Simulation summary

When an O atom (bonded to 1 In, 1 Ga and 1 Zn; 3.21 Å from the defect) at an O vacancy (charge 0; the missing O was bonded to 1 Ga and 2 Zn; nearest metals Zn at 1.5 Å, Ga at 1.7 Å, Zn at 1.9 Å, Zn at 3.2 Å and Zn at 3.5 Å) in amorphous InGaZnO4 (cooled at 3 K/ps) is calculated with LAK on r2SCAN geometries (remark: such values missed their lab check; a learned potential made the glass), the ¹⁷O C_Q is 4.27 MHz.